Simulation summary

Task: estimate the r2SCAN shifted to the HSE06 gap + spin-orbit coupling result for Cs4SrU3O12 in Im-3m.
Answer: n(0) 2.02, high-frequency relative permittivity 4.08, n at 589 nm 2.08, Abbe number 20, optical absorption edge at 1 μm⁻¹ (direct transitions only) 3.37 eV and computed energy difference ΔE (absorption onset minus band gap) 0.27 eV

Task: estimate the r²SCAN result for ScPS in Pnma.
Answer: L* value 70, CIELAB red-green coordinate a* -1, CIELAB yellow-blue coordinate b* -4 and C*_ab 4